Computed values

| formula | case | functional | effective coordination number of Mo | mean bond length of Mo [Å] | effective coordination number of Zr | mean bond length of Zr [Å] | effective coordination number of O | mean bond length of O [Å] |
|---|---|---|---|---|---|---|---|---|
| antipolar orthorhombic (Pbca) ZrO2 with Mo on 6.25% of the cation sites and compensating vacancies on 3.12% of the cation sites | stress-free, one quasi-random Zr29Mo2O64 cell | r2SCAN+rVV10 | 5.7 | 1.950 | 6.7 | 2.144 | 3.2 | 2.121 |